According to SCAN, monoclinic Sc6As2PSe3 [C2/m] (remark: doubtful: it includes the strain energy of another functional's geometry) has a mixing enthalpy with respect to P4/mmm Sc2AsSe and P4/mmm Sc2PSe of -1.241 meV/atom.